K2TiMoO6 (P4/mmm), pressurized to 20 GPa; r²SCAN; cell parameter a 3.799 angstrom; unit cell dimension c 7.631 angstrom; mass per unit volume 4.794 g/cm^3; mean NN distance 2.028 angstrom; shortest center-to-vertex distance in the O coordination polyhedron 1.837 angstrom; distance from oxygen to the furthest atom in its first coordination sphere 1.979 angstrom
MgAg2NiF7 (Imma); PBE+U; cell parameter a 7.269 angstrom; cell length b 10.65 angstrom; unit cell dimension c 7.421 angstrom
In2Al3As5 (C2), (001) plane strained biaxially by -1%; GGA-PBEsol; cell parameter a 12.90 angstrom; cell length b 5.782 angstrom; unit cell dimension c 9.182 angstrom; mass per unit volume 4.635 g/cm^3; mean NN distance 2.482 angstrom; shortest center-to-vertex distance in the As coordination polyhedron 2.446 angstrom
IrCu3Al8 (C222), (010) plane strained biaxially by +1.5%; r²SCAN; cell parameter a 4.933 angstrom; cell length b 8.366 angstrom; unit cell dimension c 8.736 angstrom; mass per unit volume 5.515 g/cm^3; mean NN distance 2.538 angstrom; shortest center-to-vertex distance in the Ir coordination polyhedron 2.467 angstrom
ZnLa2P2Te (P-6m2), (0001) plane strained biaxially by +1.5%; GGA-PBE; cell parameter a 4.664 angstrom; unit cell dimension c 10.90 angstrom; mass per unit volume 4.306 g/cm^3; mean NN distance 2.650 angstrom; shortest center-to-vertex distance in the P coordination polyhedron 2.216 angstrom; distance from phosphorus to the furthest atom in its first coordination sphere 2.216 angstrom
Zn2GeSiN4 (Pc), under uniaxial strain of +1.2% in the [001] direction; GGA-PBEsol; cell parameter a 5.101 angstrom; cell length b 6.304 angstrom; unit cell dimension c 5.402 angstrom; mass per unit volume 5.497 g/cm^3; mean NN distance 1.847 angstrom; shortest center-to-vertex distance in the Si coordination polyhedron 1.754 angstrom
FePdNi (Imm2); GGA-PBEsol; cell parameter a 2.627 angstrom; cell length b 3.501 angstrom; unit cell dimension c 7.978 angstrom; mass per unit volume 9.998 g/cm^3; mean NN distance 2.527 angstrom; shortest center-to-vertex distance in the Fe coordination polyhedron 2.495 angstrom
GeSi5 (Cm); r²SCAN; cell parameter a 10.79 angstrom; cell length b 3.855 angstrom; unit cell dimension c 12.72 angstrom; mass per unit volume 2.677 g/cm^3; mean NN distance 2.352 angstrom; β angle of the conventional unit cell 90.62 deg